With r2SCAN, we obtain for Gd2TaO5 (P21/c, monoclinic) a ΔEf of -3.38 eV/atom.
Calculations on BaY2WTe6 (P-1, triclinic) with r2SCAN yield a ΔEf of -1.25 eV/atom.
Calculations on Na2Cu3O4 (C2/m, monoclinic) with HSE06 yield a ΔEf of -0.92 eV/atom.
With r2SCAN, we obtain for FeRhAl2 (Pmmn, orthorhombic) a ΔEf of -0.66 eV/atom.
With r2SCAN, we obtain for Ru3Pd (Cmcm, orthorhombic) a ΔEf of 0.18 eV/atom.
Calculations on Al5BiP4 (Pmm2, orthorhombic) (spin-restricted) with r2SCAN+rVV10 yield a ΔEf of -0.52 eV/atom.
With r2SCAN+rVV10, we obtain for NbTe5 (Cmcm) a ΔEf of -0.26 eV/atom.
With r2SCAN, we obtain for LuFe10Si2 (Immm) a ΔEf of -0.20 eV/atom.
With r2SCAN, we obtain for CoMnGaCrN4 (Pc, monoclinic) a ΔEf of -0.37 eV/atom.
With r2SCAN+rVV10, we obtain for SmAlSF4 (P-42m) a ΔEf of -3.62 eV/atom.
Calculations on CoRh3O6 (Pna21, orthorhombic) with r2SCAN+U yield a ΔEf of -0.99 eV/atom.
Calculations on Cu3OCl2 (C2/c) with r2SCAN+U yield a ΔEf of -0.60 eV/atom.
With r2SCAN, we obtain for ScMnSi (Pnma) a ΔEf of -0.68 eV/atom.
Calculations on AuGeP (Cc, monoclinic) with r2SCAN+rVV10 yield a ΔEf of -0.17 eV/atom.
Calculations on Pd3SnO5 (P2/m) with r2SCAN+rVV10 yield a ΔEf of -1.00 eV/atom.
With r2SCAN, we obtain for Ba2Sr5Ta4V2O21 (R32, rhombohedral) a ΔEf of -3.23 eV/atom.
With r2SCAN, we obtain for CoNi2Ge2 (P21/m, monoclinic) a ΔEf of -0.19 eV/atom.
With r2SCAN, we obtain for AgGa2ZrO6 (Pc, monoclinic) a ΔEf of -2.11 eV/atom.
Calculations on ScGa2N3 (Cmc21) with r2SCAN yield a ΔEf of -1.03 eV/atom.
Calculations on Sn2IrO6 (P21/c, monoclinic) with r2SCAN+rVV10 yield a ΔEf of -1.61 eV/atom.
Calculations on SrScCoRuAg (P-1, triclinic) with r2SCAN yield a ΔEf of -0.27 eV/atom.
With r2SCAN, we obtain for W4Zn3 (P321, trigonal) a ΔEf of 0.03 eV/atom.
Calculations on Ni12OsTa7Te12 (P2/m, monoclinic) with r2SCAN+rVV10 yield a ΔEf of -0.36 eV/atom.
Calculations on Sc3WN5 (C2/m, monoclinic) with r2SCAN yield a ΔEf of -1.52 eV/atom.